OH-terminated α-cristobalite SiO2(101), 4.9 single SiOH/nm², reaction O-Mn(iPr-amd)* + H2 → O-MnH* + HiPr-amd (co-reactant's ligand exchange; following O-H* + Mn(iPr-amd)2 → O-Mn(iPr-amd)* + HiPr-amd; the grafted Mn is bonded to one O and one OH of the surface; iPr-amd = N,N'-diisopropylacetamidinato), cell cross-section 1.63 nm² parallel to the surface
functional: rev-vdW-DF2//r2SCAN+rVV10
remark: not checked against measurements
binding energy before reaction (negative if bound): -0.05 eV
net reaction energy including product desorption, from separated reactants to separated products: 1.46 eV
reaction energy to the adsorbed product state, referenced to the separated reactants, before desorption: 0.06 eV
desorption energy of the gaseous product: 1.40 eV

H-terminated Ge(111) (one H per surface Ge atom), etch step (*Ge)GeCl3 + H2O(g) → *GeH + GeCl3(OH)(g) (H2O breaking the last Ge-Ge back bond), computational cell spanning 1.25 nm² in the surface plane
functional: HSE06-D3(BJ)//r2SCAN+rVV10 with a ωB97M-V cluster correction
remark: not checked against measurements
binding energy of the reactant to the surface (negative if bound): -0.23 eV
reaction energy ΔE_r (free reactants → free products): 0.84 eV
E(adsorbed products) − E(separated reactants): 0.43 eV
desorption energy of the gas-phase product: 0.41 eV

Si(100)-(2×1), with one H on each dimer atom, reaction Si-H* + Sb(OEt)3 → Si-Sb(OEt)2* + EtOH (ligand exchange on a hydrogen-ended surface), 1.18 nm² cell
functional: r2SCAN+rVV10
remark: not checked against measurements
binding energy before reaction (negative if bound): -0.59 eV
net reaction energy including product desorption, from separated reactants to separated products: -0.28 eV
reaction energy to the adsorbed product state, referenced to the separated reactants, before desorption: 0.13 eV

4H-SiC(000-1) with one H on each top C atom, etch step (*Si)3CH + OH(g) → (*Si)3C• + H2O(g) (OH• taking H), simulation cell with a 0.98 nm² cross-section parallel to the surface
functional: RPBE//r2SCAN+rVV10
remark: not checked against measurements; on the hexagonally stacked one of this polytype's two terraces; the gas has taken charge in one state, which semilocal DFT tends to put too low
initial-state adsorption energy E_ads (negative values indicate binding): -0.48 eV